First-principles data

Q: What does AMSET without the carriers' screening of phonons (r2SCAN's bands fitted to HSE06's, with spin-orbit coupling) give for Li3P (lithium phosphide) (P6_3/mmc, no. 194)?
A: The POP share of the total electron scattering rate at 600 K (pure crystal) is 98 %, the n-type power factor anisotropy at 600 K (AMSET, best-axis peak over worst-axis value at the same doping) is 1.5, the (S²σ)_max along the best-performing axis (n-type, T = 600 K, AMSET) is 10.3 μW/(cm K²), the AMSET n-type conductivity at 600 K for n = 10¹⁹ cm⁻³ is 71 S/cm and the μ_e (n = 10¹⁹ cm⁻³, 600 K, AMSET) is 44 cm²/Vs.

Task: estimate the AMSET without the carriers' screening of phonons (r2SCAN's bands fitted to HSE06's, with spin-orbit coupling) result for PbLa2Te4 (lead lanthanum telluride) (I-42d, no. 122).
Answer: POP share of the total electron scattering rate at 600 K (pure crystal) 99 %, n-type power factor anisotropy at 600 K (AMSET, best-axis peak over worst-axis value at the same doping) 5.1, (S²σ)_max along the best-performing axis (n-type, T = 600 K, AMSET) 9.4 μW/(cm K²), AMSET n-type conductivity at 600 K for n = 10¹⁹ cm⁻³ 15 S/cm and μ_e (n = 10¹⁹ cm⁻³, 600 K, AMSET) 9 cm²/Vs

Task: estimate the AMSET without the carriers' screening of phonons (r2SCAN's bands fitted to HSE06's, with spin-orbit coupling) result for CaGa2S4 (Cccm).
Answer: POP share of the total electron scattering rate at 600 K (pure crystal) 97 %, n-type power factor anisotropy at 600 K (AMSET, best-axis peak over worst-axis value at the same doping) 8.0, (S²σ)_max along the best-performing axis (n-type, T = 600 K, AMSET) 10.8 μW/(cm K²), AMSET n-type conductivity at 600 K for n = 10¹⁹ cm⁻³ 16 S/cm and μ_e (n = 10¹⁹ cm⁻³, 600 K, AMSET) 10 cm²/Vs

Q: What does AMSET without the carriers' screening of phonons (r2SCAN's bands fitted to HSE06's, with spin-orbit coupling) give for ordered AlAs0.5P0.5 (R3m, no. 160)?
A: The POP share of the total electron scattering rate at 600 K (pure crystal) is 91 %, the n-type power factor anisotropy at 600 K (AMSET, best-axis peak over worst-axis value at the same doping) is 1.0, the (S²σ)_max along the best-performing axis (n-type, T = 600 K, AMSET) is 25.0 μW/(cm K²), the AMSET n-type conductivity at 600 K for n = 10¹⁹ cm⁻³ is 118 S/cm and the μ_e (n = 10¹⁹ cm⁻³, 600 K, AMSET) is 74 cm²/Vs.

Task: estimate the AMSET without the carriers' screening of phonons (r2SCAN's bands fitted to HSE06's, with spin-orbit coupling) result for orthorhombic MgSiN2 (Pna21).
Answer: POP share of the total electron scattering rate at 600 K (pure crystal) 86 %, n-type power factor anisotropy at 600 K (AMSET, best-axis peak over worst-axis value at the same doping) 1.1, (S²σ)_max along the best-performing axis (n-type, T = 600 K, AMSET) 2.8 μW/(cm K²), AMSET n-type conductivity at 600 K for n = 10¹⁹ cm⁻³ 54 S/cm and μ_e (n = 10¹⁹ cm⁻³, 600 K, AMSET) 34 cm²/Vs

Task: estimate the AMSET without the carriers' screening of phonons (r2SCAN's bands fitted to HSE06's, with spin-orbit coupling) result for wurtz-stannite Cu2MgSiS4.
Answer: POP share of the total electron scattering rate at 600 K (pure crystal) 91 %, n-type power factor anisotropy at 600 K (AMSET, best-axis peak over worst-axis value at the same doping) 8.9, (S²σ)_max along the best-performing axis (n-type, T = 600 K, AMSET) 20.5 μW/(cm K²), AMSET n-type conductivity at 600 K for n = 10¹⁹ cm⁻³ 69 S/cm and μ_e (n = 10¹⁹ cm⁻³, 600 K, AMSET) 43 cm²/Vs

Q: What does AMSET without the carriers' screening of phonons (r2SCAN's bands fitted to HSE06's, with spin-orbit coupling) give for Bi2OS2 (C2/m, no. 12)?
A: The POP share of the total electron scattering rate at 600 K (pure crystal) is 90 %, the n-type power factor anisotropy at 600 K (AMSET, best-axis peak over worst-axis value at the same doping) is 1000, the (S²σ)_max along the best-performing axis (n-type, T = 600 K, AMSET) is 22.9 μW/(cm K²), the AMSET n-type conductivity at 600 K for n = 10¹⁹ cm⁻³ is 16 S/cm and the μ_e (n = 10¹⁹ cm⁻³, 600 K, AMSET) is 10 cm²/Vs.

Q: What does AMSET without the carriers' screening of phonons (r2SCAN's bands fitted to HSE06's, with spin-orbit coupling) give for AgZn2InS4 (silver zinc indium sulfide) (I-42m, no. 121)?
A: The POP share of the total electron scattering rate at 600 K (pure crystal) is 96 %, the n-type power factor anisotropy at 600 K (AMSET, best-axis peak over worst-axis value at the same doping) is 1.0, the (S²σ)_max along the best-performing axis (n-type, T = 600 K, AMSET) is 4.0 μW/(cm K²), the AMSET n-type conductivity at 600 K for n = 10¹⁹ cm⁻³ is 112 S/cm and the μ_e (n = 10¹⁹ cm⁻³, 600 K, AMSET) is 70 cm²/Vs.